| Crystal | Symmetry | Case | observed | Functional | Static electronic refractive index (DFT+DMFT) |
|---|---|---|---|---|---|
| hexagonal Mn2SrBaO6 | P63/mmc | double counting: following, bands: pbesol, kelvin: 600, wavelength: 633 | - | PBEsol+DMFT at 600 K with no U on the anions, paramagnetic, at long wavelengths | 2.62 |
| murdochite-type MnNi6O8 | - | u: 5.0, double counting: following, bands: r2scan, kelvin: 600, wavelength: 633 | - | r2SCAN+DMFT at 600 K with U = 5 eV and no U on the anions, paramagnetic, at long wavelengths | 2.38 |
| Ga4V2O9 | P-3c1 | - | - | r2SCAN+DMFT at 600 K with no U on the anions, paramagnetic, at long wavelengths | 2.26 |
| monoclinic CrPSe2S2 | C2/m | - | - | r2SCAN+DMFT at 600 K with no U on the anions, paramagnetic, at long wavelengths | 2.92 |
| monoclinic FeTi2O10P2 | P21/c | - | - | PBEsol+DMFT at 600 K with no U on the anions, paramagnetic, at long wavelengths | 2.12 |
| trigonal PdMnSO6 | P-31c | - | - | PBEsol+DMFT at 600 K with no U on the anions, paramagnetic, at long wavelengths | 2.80 |
| spinel Fe2CoO4 | Fd-3m | - | refractive index 2.48 (at 589 nm) | PBEsol+DMFT at 600 K with no U on the anions, paramagnetic, at long wavelengths | 1.899 |
| Mg2CoNb2O8 | C2/c | - | - | PBEsol+DMFT at 600 K with no U on the anions, paramagnetic, at long wavelengths | 2.251 |
| VO | Pmmn | - | - | r2SCAN+DMFT at 600 K with no U on the anions, paramagnetic, at long wavelengths | 2.31 |
| HgFe2(AsO4)2(OH)2 | P21/c | - | - | PBEsol+DMFT at 600 K with no U on the anions, paramagnetic, at long wavelengths | 1.969 |
| orthorhombic GaFeMgO4 | Imma | - | - | PBEsol+DMFT at 600 K with no U on the anions, paramagnetic, at long wavelengths | 1.902 |
| BaNi2(AsO4)2 | R-3 | - | - | r2SCAN+DMFT at 600 K with no U on the anions, paramagnetic, at long wavelengths | 1.88 |
| orthorhombic VAl2O5 | Cmcm | double counting: following, bands: r2scan, kelvin: 600, wavelength: 633 | - | r2SCAN+DMFT at 600 K with a U on the anions, paramagnetic, at long wavelengths | 1.852 |
| CaFeTeO6 | C2 | double counting: following, bands: pbesol, kelvin: 600, wavelength: 633 | - | PBEsol+DMFT at 600 K with no U on the anions, paramagnetic, at long wavelengths | 2.261 |
| SrLaNiRuO6 | Pc | - | - | r2SCAN+DMFT at 600 K with no U on the anions, paramagnetic, at long wavelengths | 2.779 |
| MnPtSeO6 | P-31c | - | - | PBEsol+DMFT at 600 K with no U on the anions, paramagnetic, at long wavelengths | 2.58 |